amorphous InGaZnO4, H atom (neighbours Ga at 1.58 Å (which has 3 O); nearest O at 2.75 and 2.78 Å) at an O vacancy holding one H (charge +1; as H on metal; the missing O was bonded to 1 In and 3 Ga; nearest metals Ga at 2.0 Å, Ga at 2.3 Å, Ga at 2.4 Å, In at 2.5 Å and Ga at 3.7 Å) by HSE06 on r2SCAN geometries (remark: such values missed their lab check, which had only other elements; a learned potential made the glass) → quadrupole coupling C_Q of ²H 0.076 MHz, field-gradient asymmetry η 0.07